DFT results

Formula, Case, Functional, Remark, Result
a-ZrO2/a-Al2O3 stack, O atom (bonded to 4 Al at 1.79 to 2.06 Å; 4.5 Å from the defect's centre; 4.1 Å into the amorphous Al2O3 from the interface) at an O vacancy (charge 0; 3.1 Å into the amorphous Al2O3 from the interface) in a stack, HSE06 ΔSCF, atoms' shifts narrowly missed their lab check; one small model of the interface; includes a wider rearrangement of the stack, O 1s CLS vs. the same atom with the defect absent 0.91 eV
gaseous Me2SO2⁺, "doublet, cation of: dimethyl sulfone", ωB97X-D3(BJ), -, zero-point energy 2.264 eV